Computed values

Task: estimate the HSE06 on r²SCAN geometries result for an O atom (bonded to 1 In and 2 Ga; 2.49 Å from the defect) at an O vacancy holding two H (charge 0; as two H on metals; the missing O was bonded to 3 In and 1 Ga; nearest metals Ga at 1.9 Å, In at 2.2 Å, In at 2.3 Å, In at 2.5 Å and In at 3.4 Å) in amorphous oxide of In and Ga in the atomic ratio 2:1 (remark: such values missed their lab check; a learned potential made the glass; the sign means little, as η is near 1).
Answer: ¹⁷O quadrupole coupling C_Q (eQV_zz/h) -3.87 MHz

Q: What does B2GP-PLYP-D3(BJ)//ωB97X-D3(BJ) give for gaseous RhF (name: rhodium monofluoride) (remark: not checked against measurements)?
A: The IE_v is 9.28 eV, the adiabatic ionization energy is 9.16 eV and the vertical electron affinity is 1.15 eV.